Calculated properties

α-AlF3(01-12) with one added AlF3 unit, ligand transfer F* + HCl → Cl* + HF, which hands Cl to the added Al atom (originally bonded to 5 F), 1.92 nm² cell by r²SCAN+rVV10 -> new chlorine–aluminum bond length in the product 2.06 Å